DFT results

SiF3N(CH3)2 adsorbed on the Si-terminated NiSi2(111) surface by rev-vdW-DF2 → length of the C–N bond in the adsorbed state 1.47 angstrom, length of the N–Si bond in the adsorbed state 1.70 angstrom, d_max(Si-F) within the adsorbate 1.59 angstrom
Al(CH3CH(CH2)CH3)2(N(CH3)2) adsorbed on Al-terminated γ-TiAl(110) by rev-vdW-DF2 → length of the C–N bond in the adsorbed state 1.48 angstrom
Al(N(CH3)2)Br2 adsorbed on Al/Sc-terminated Al3Sc(111) by rev-vdW-DF2 → length of the C–N bond in the adsorbed state 1.48 angstrom
Ti(N(CH3)2) adsorbed on Si/Ti-terminated C54-TiSi2(131) (axes a < b < c) by rev-vdW-DF2 → length of the C–N bond in the adsorbed state 1.47 angstrom
CH3C(CH)N adsorbed on the Si-terminated Mo3Si(110) surface by rev-vdW-DF2 → length of the C–N bond in the adsorbed state 1.39 angstrom
Zn(C2H5)(dmap) adsorbed on Ni(111), dmap: 1-dimethylamino-2-propoxide by rev-vdW-DF2 → length of the C–N bond in the adsorbed state 1.48 angstrom